First-principles data

[r2SCAN meta-GGA] Rh [Fm-3m], under a constant hydrostatic pressure of 8 GPa, in shear on (111) along [11-2], other stresses relaxed, stress and strain counted from the hydrostatic state: distance between the Rh-Rh neighbours that the load stretches most (at 0% shear strain) = 2.663 Å, distance between the Rh-Rh neighbours that the load stretches most (at 1.4% shear strain) = 2.680 Å, distance between the Rh-Rh neighbours that the load stretches most (at 3.5% shear strain) = 2.706 Å, distance between the Rh-Rh neighbours that the load stretches most (at 7% shear strain) = 2.753 Å, distance between the Rh-Rh neighbours that the load stretches most (at 10.5% shear strain) = 2.804 Å, distance between the Rh-Rh neighbours that the load stretches most (at 12.2% shear strain) = 2.832 Å